First-principles data

diamond cubic Si (Fd-3m, no. 227), Os at an interstitial site (Os_i), 0 charge state, spin-1, nearly tetrahedral (Td)
functional: PBEsol on HSE06 geometries
total osmium spin population: 0.51 electrons
total silicon spin population: 1.49 electrons